Within PBE0-D3(BJ) on r2SCAN+rVV10 geometries, the reaction Si-C + CH3OH → Si-OCH3 + H-C of one molecule with one Si-C bond in non-crystalline SiBCN with 8 atom % H (represented by Si28B24N54C8H10) (at one 1.9 Å bond picked as typical, with the attacked Si bonded to 3 N and 1 C, and the leaving C to 2 B and 2 Si at angles of 99°, 107° and 119° to the bond) (remark: not checked against measurements; the glass is a bond-switching model; other bonds change too; this glass's gap and easiest reactions may be those of defects) is found to have a relative energy ΔE of the reactant complex (free gas + empty glass = 0) of -1.15 eV. The reaction Si-O + HBr → Si-Br + H-O of one molecule with one Si-O bond in amorphous SiOCN with 11% H (modelled as Si40O40N18C10H14) (at one 1.63 Å bond picked for a low transition state, with the attacked Si bonded to 4 O, and the leaving O to 2 Si at an angle of 144° to the bond) was studied in PBE0-D3(BJ) on r2SCAN+rVV10 geometries (remark: not checked against measurements; the glass is a bond-switching model), where its relative energy ΔE of the reactant complex (free gas + empty glass = 0) equals -0.65 eV. Within PBE0-D3(BJ) on r2SCAN+rVV10 geometries, the reaction Mg-O + NH3 → Mg-NH2 + H-O of one molecule with one Mg-O bond in CaMgSi2O6 in the amorphous state (at one 2.19 Å bond picked as typical, with the attacked Mg bonded to 6 O, and the leaving O to 1 Si, 2 Mg and 1 Ca at angles of 93°, 113° and 138° to the bond) (remark: not checked against measurements; a learned potential made the glass; other bonds change too; the search is unsure in glasses with a metal) is found to have a relative energy ΔE of the reactant complex (free gas + empty glass = 0) of -0.39 eV. The reaction Al-O + H2 → Al-H + H-O of one molecule with one Al-O bond in HfAl2O5 in the amorphous state (at one 1.79 Å bond picked as typical, with the attacked Al bonded to 4 O, and the leaving O to 2 Al and 2 Hf at angles of 107°, 109° and 110° to the bond) was studied in rev-vdW-DF2 on r2SCAN+rVV10 geometries (remark: not checked against measurements; a learned potential made the glass; other bonds change too; the search is unsure in glasses with a metal), where its relative energy ΔE of the reactant complex (free gas + empty glass = 0) equals 1.67 eV. Within rev-vdW-DF2 on r2SCAN+rVV10 geometries, the reaction P=O + H2 → P(H)-OH of one molecule with one P=O bond in phosphosilicate glass with one P to eight Si (modelled as Si32P4O74) (at one 1.45 Å bond picked as typical, with the attacked P bonded to O at 1.45, O at 1.57, O at 1.57 and O at 1.58 Å, and the double bond's O to 1 P) (remark: not checked against measurements; the glass is a bond-switching model) is found to have a relative energy ΔE of the reactant complex (free gas + empty glass = 0) of -0.13 eV. The reaction C=C + HCl → C(Cl)-CH of one molecule with one C=C bond in hydrogenated amorphous carbon (a-C:H, 36 at.% H, C96H54 cell) (at one 1.32 Å bond picked as typical, with the attacked C bonded to 3 C, and the double bond's other C to 3 C at angles of 116° and 126° to the bond) was studied in PBE0-D3(BJ) on r2SCAN+rVV10 geometries (remark: not checked against measurements; the glass is a bond-switching model), where its relative energy ΔE of the reactant complex (free gas + empty glass = 0) equals -0.43 eV. Within rev-vdW-DF2 on r2SCAN+rVV10 geometries, the reaction Ge-Se + HBr → Ge-Br + H-Se of one molecule with one Ge-Se bond in GeSe2 in the amorphous state (at one 2.65 Å bond picked as typical, with the attacked Ge bonded to 3 Se, and the leaving Se to 3 Ge at angles of 97° and 105° to the bond) (remark: not checked against measurements; a learned potential made the glass) is found to have a relative energy ΔE of the reactant complex (free gas + empty glass = 0) of -0.02 eV. The reaction Si-O + HBr → Si-Br + H-O of one molecule with one Si-O bond in amorphous SiO2 network averaging 1/6 OH group per Si atom (model stoichiometry Si36O75H6) (at one 1.61 Å bond picked as typical, with the attacked Si bonded to 4 O, and the leaving O to 2 Si at an angle of 156° to the bond) was studied in rev-vdW-DF2 on r2SCAN+rVV10 geometries (remark: not checked against measurements; the glass is a bond-switching model), where its relative energy ΔE of the reactant complex (free gas + empty glass = 0) equals 0.00 eV.